Calculated properties

r2SCAN+D3(BJ)-ATM predicts that a neutral Xe interstitial in CaLa3Se4 (Pm-3m) (32-atom cell) has an electronic density of states near the Fermi level (within about 0.4 eV) of 0.475 states/eV per atom. LDA predicts that a H_i⁰ center in InAl5N5P (No. 8) (36-site supercell) has a computed maximum bandgap in the neighbourhood of the Fermi energy of 0.552 eV and a computed energy gap between occupied and unoccupied states of 0.000 eV. r2SCAN+SOC gives a Vac_Y⁰ center (14-fold site) in Y4O (No. 221) (35-site supercell) an electronic density of states near the Fermi level (within about 0.4 eV) of 1.078 states/eV per atom. HSE06 gives Ba8N4BrClI2 (No. 10) a mean Br–neighbor distance (6 nearest neighbors) of 3.415 Å and a mean Cl–neighbor distance (6 nearest neighbors) of 3.387 Å. r2SCAN predicts that Mg substituting for Ti in corundum-type Ti2O3 (R-3c) (1 in 16) has an a-axis lattice constant of 5.083 Å, a c of 13.79 Å, an average of the 6 shortest interatomic distances from the doping site of 2.075 Å and a volumetric strain based on volume per atom of -0.297 %. PBEsol gives a neutral N interstitial in Cr8Co (I4/mmm) (27-atom cell, Co-rich) a defect formation enthalpy ΔHf of -1.02 eV. r2SCAN predicts that Y5ScN6 (C2/m) has a harmonic mean of the directional hole effective masses of 0.385 m_0. r2SCAN predicts that Mo3W5Cr (No. 44) has a mean atomic volume of 15.4 Å^3/atom. mBJ predicts that InSc3O6 (No. 8) has a harmonic mean of the directional hole effective masses of 2.977 m_0. r2SCAN gives a neutral W-on-V antisite in Nb2VWC3 (R3m) (28-atom cell) an electronic density of states near the Fermi level (within about 0.4 eV) of 0.373 states/eV per atom. PBEsol predicts that Pd2Al (001) (No. 62) (7.8 Å thick film) has an electronic density of states near the Fermi level (within about 0.2 eV) of 0.347 states/eV per atom. GAM gives MgNiSn2 (100) (No. 65) (9.2 Å thick film) (remark: doubtful) an electronic density of states near the Fermi level (within about 0.2 eV) of 0.593 states/eV per atom.